DFT results

Q: What does DFT (LDA) give for molybdenum incorporated on the aluminum sublattice in AlB2 (space group P6/mmm) (1/24 substitution) (remark: doubtful)?
A: The density of states within about 0.4 eV of the Fermi energy is 0.127 states/eV per atom.